DFT results

## Pr3CdC [Pm-3m]
PBE+D4+U results
magnetic moment: 1.36 μB per atom

## Ca2AsBr [P-6m2]
optB88-vdW results
volume: 33.3 Å³ per atom